With r2SCAN, we obtain for YNi2B2 (C2/c, No. 15) a resistivity–mean free path product along the worst axis of 25.5 ×10⁻¹⁶ Ω m².
With r²SCAN+rVV10, we obtain for InCmSe2 (R-3m, No. 166) a m_e* (DOS) of 1.8 m_0, a 300 K effective density of conduction-band states N_C of 6e+19 cm⁻³, an energy of the next same-spin conduction band above the lowest conduction band of 0.18 eV, a valence-band hole effective mass of 0.31 m_0, a density-of-states mass m_d* for holes of 0.35 m_0 and an effective valence band density of states (300 K) of 5.2e+18 cm⁻³.
With r2SCAN, we obtain for Ti4CoGe (P4/mcc, No. 124) an average volume per atom of 16 Å³/atom.
With r2SCAN, we obtain for Ca2Pd6BiSb (C2/m, No. 12) an unscreened Drude plasma energy of 3.74 eV, a minimum Drude plasma frequency over polarization directions of 2.86 eV, a lowest plasmon energy of 10.39 eV, a −ε_1/ε_2 at 633 nm of 0.41, a solar absorptance of an opaque sample of 41 % and a luminous transmittance T_lum for a 10 nm thin film of 28 %.
Calculations on Al3O3(PO4) (R3m, No. 160) with r2SCAN yield a G of 95.8 GPa, an E-modulus of 246 GPa, a Poisson ratio (ν) of 0.28, a crystallographic density D_x of 3.34 g/cm3, a bulk modulus −V(∂P/∂V) of 188 GPa and an elastic anisotropy index Aᵁ of 0.07.
With r2SCAN, we obtain for Ti2Nb3Si4 (P21/c, No. 14) a G of 106 GPa, an E-modulus of 264 GPa, a Poisson ratio (ν) of 0.25, a crystallographic density D_x of 5.71 g/cm3, a bulk modulus −V(∂P/∂V) of 174 GPa and an elastic anisotropy index Aᵁ of 0.08.
Calculations on CaMg2Zn (Cmcm, No. 63) with r2SCAN yield a resistivity–mean free path product along the worst axis of 17.1 ×10⁻¹⁶ Ω m².
Calculations on AmI2·2H2O (C2/c, No. 15) with r2SCAN yield an average atomic basin volume of americium from Bader analysis of 23.8 Å^3, an average atomic basin volume of oxygen from Bader analysis of 16.3 Å^3, an average atomic basin volume of hydrogen from Bader analysis of 2.5 Å^3 and an average atomic basin volume of iodine from Bader analysis of 46.5 Å^3.
Calculations on Y2CoCuC (P4/mmm) with r2SCAN yield a V_zz(Cu) of -0.29 ×10²¹ V/m², a Cu quadrupolar asymmetry parameter η_Q of 0.00, a Cu quadrupolar coupling constant C_Q (absolute value) of 1.53 MHz, a frequency of the uppermost Cu NQR line of 0.767 MHz, a V_zz(C) of -2.85 ×10²¹ V/m² and a C quadrupolar asymmetry parameter η_Q of 0.00.
Calculations on Na3Y2USe6 (C2/m, No. 12) with r²SCAN+rVV10 yield a magnetization of 0.11 T.
Calculations on C24H22CuN4O10S2 (P-1, No. 2) with r²SCAN+rVV10 shifted to the HSE06 gap yield a n_∞ of 1.78, an ε_∞ of 3.16, an optical constant n at 589 nm of 1.82, a birefringence in the long-wavelength limit of 0.411, a birefringence value (Δn) at λ = 589 nm of 0.470 and a ν_d of 23.
With r²SCAN + SOC, we obtain for CeMnCl6 (C2/m, No. 12) an anisotropy constant K of 0.13 MJ/m³, an anisotropy energy E_ani of 0.18 meV per magnetic atom, a magnetocrystalline anisotropy field μ₀H_A of 1.2 T, a magnetic hardness parameter κ of 1.49, a theoretical maximum energy product of 15 kJ/m³ and a spin magnetization μ₀M of 0.27 T.
Calculations on MgIn2Al (P4mm, No. 99) with r2SCAN yield a closest Mg–Al contact distance of 2.97 Å, a closest In–Al contact distance of 3.07 Å and a closest Mg–In contact distance of 3.16 Å.
Calculations on CeW2Si2C (P4/mmm, No. 123) with r2SCAN yield an average volume per atom of 16 Å³/atom.
Calculations on K2MgPuS4 (P2/m, No. 10) with r2SCAN yield a hole effective mass along the b axis of 0.41 m_0, a hole effective mass at 4° from the a axis of 4.0 m_0 and a valence-band hole effective mass at an angle of 4° to the reciprocal axis c* of 25 m_0.
Calculations on MgCoNi14 (Amm2, No. 38) with r2SCAN yield an average partial charge on magnesium by Bader partitioning of 1.59 e, an average partial charge on cobalt by Bader partitioning of -0.06 e and an average partial charge on nickel by Bader partitioning of -0.11 e.
With r²SCAN+U, we obtain for LiCuSbO4 (Imma, No. 74) an energy above the convex hull of 26 meV per atom, a crystallographic density D_x of 5.34 g/cm3 and a ΔH_f (incl. SOC) of -1.588 eV atom⁻¹.
With r²SCAN+rVV10 shifted to the HSE06 gap, we obtain for Rb4Cu2BiSb (Amm2, No. 38) a refractive index along the a axis at 589 nm of 3.58, a b-axis refractive index at 589 nm of 2.96 and a n_c(589 nm) of 3.59.
Calculations on Ca3Pt2P3 (Cmcm, No. 63) with r2SCAN yield an unscreened Drude plasma energy of 2.79 eV, a minimum Drude plasma frequency over polarization directions of 1.09 eV, a lowest plasmon energy of 15.66 eV, a solar absorptance of an opaque sample of 60 %, a luminous transmittance T_lum for a 10 nm thin film of 39 % and a hyperbolic bandwidth of 0.53 eV.
With r2SCAN, we obtain for ScTi3Ga3 (P63/m, No. 176) a DOS at the Fermi level of 0.48 per eV per atom.
With r²SCAN+rVV10, we obtain for USnTe4 (Cmc21) a V_zz(Sn) of 6.06 ×10²¹ V/m² and a Sn quadrupolar asymmetry parameter η_Q of 0.69.
With r2SCAN, we obtain for Ti2V2Mo3 (C2/m, No. 12) an elastic tensor component C44 of 41.0 GPa, an elastic tensor component C55 of 59.3 GPa, an elastic tensor component C66 of 63.1 GPa, an elastic tensor component C15 of -23.8 GPa, an elastic tensor component C25 of -0.1 GPa and an elastic tensor component C35 of 24.7 GPa.
Calculations on NASICON-type sodium zirconium phosphate with r2SCAN yield an effective mass of holes in the a–b plane of 1.6 m_0 and a hole effective mass along the c axis of 7.0 m_0.
With r2SCAN, we obtain for Cr2MnRuN (Amm2, No. 38) an average atomic basin volume of chromium from Bader analysis of 10.1 Å^3, an average atomic basin volume of manganese from Bader analysis of 10.2 Å^3, an average atomic basin volume of ruthenium from Bader analysis of 19.6 Å^3 and an average atomic basin volume of nitrogen from Bader analysis of 8.9 Å^3.
With r2SCAN, we obtain for ScZrSeS (R3m, No. 160) an average volume per atom of 19 Å³/atom.
Calculations on KCuScSe3 (P21/m, No. 11) with r²SCAN+rVV10 yield an interband part of Im ε(ω) at a photon energy of 0.5 eV of 16, an interband part of Im ε(ω) at a photon energy of 0.75 eV of 6.5, an interband part of Im ε(ω) at a photon energy of 1 eV of 3.3, an interband part of Im ε(ω) at a photon energy of 1.25 eV of 2.4, an interband part of Im ε(ω) at a photon energy of 1.5 eV of 2.7 and an interband part of Im ε(ω) at a photon energy of 2 eV of 1.9.
With r²SCAN+U, we obtain for CsFe(CO3)2 (R-3, No. 148) a Curie–Weiss temperature of -99 K.
With r2SCAN, we obtain for La2Pt4Zn3Ga (P-4m2) a heat of formation of -0.9 eV atom⁻¹.
With r2SCAN, we obtain for HfTi2Ru (Immm, No. 71) a heat of formation of -0.4 eV atom⁻¹.
With r²SCAN+rVV10, we obtain for LaScSe3 (Pnma, No. 62) an elastic tensor component C11 of 87.2 GPa, an elastic tensor component C12 of 55.1 GPa, an elastic tensor component C13 of 50.4 GPa, an elastic tensor component C22 of 125 GPa, an elastic tensor component C23 of 49.8 GPa and an elastic tensor component C33 of 127 GPa.
Calculations on Sr2CaBiP (P4/mmm, No. 123) with r²SCAN+rVV10 yield an electron band mass of 0.08 m_0.
Calculations on CsTlTcCl6 (P-31c, No. 163) with r²SCAN+rVV10 shifted to the HSE06 gap yield a n_∞ of 1.87, an ε_∞ of 3.51, an optical constant n at 589 nm of 1.96, a birefringence in the long-wavelength limit of 0.080, a birefringence value (Δn) at λ = 589 nm of 0.116 and a ν_d of 11.